First-principles data

Q: What does DFT-r2SCAN give for orthorhombic Sc₃Au₂Zn₉ in Immm, no. 71?
A: The formation energy is -0.37 eV/atom.

Task: estimate the DFT-r2SCAN result for LiScSe2 in R-3m.
Answer: formation energy -1.83 eV/atom